Simulation summary

## ordered GaTe0.25S0.75 in Cm, selenium substitutional on sulfur (site 1 of 3), substitution level 1/12
r2SCAN+D3(BJ) results
lattice parameter a: 16.32 angstrom
cell length b: 3.736 angstrom
lattice parameter c: 6.421 angstrom
average nearest-neighbor distance at the 3-coordinate dopant site: 2.477 angstrom
lattice volume change on a per-atom basis: 0.737 %